- SnIn in P4/mmm, No. 123, -1% uniaxial strain along [100]: PBEsol (remark: doubtful: the k-mesh, or the interpolation on it, may be too coarse) strain energy Es 0.610 meV/atom, uniaxial normal stress (compression negative) -0.878 GPa
- HfBa2S2Se2 in I4/mmm, No. 139, -1.2% biaxial strain in the (001) plane: SG4 strain energy Es 4.038 meV/atom, average in-plane normal stress (+ tensile, − compressive) -1.950 GPa
- ordered GaTe0.5Se0.5 in R3m, No. 160, +3% biaxial strain in the (0001) plane, other dimensions held: rev-vdW-DF2 strain energy Es 12.55 meV/atom, average in-plane normal stress (+ tensile, − compressive) 2.501 GPa
- AgPS in Pnma, +2.4% biaxial strain in the (001) plane, other dimensions held: PET-OMAD-S (machine-learned potential) strain energy Es 9.252 meV/atom, average in-plane normal stress (+ tensile, − compressive) 2.868 GPa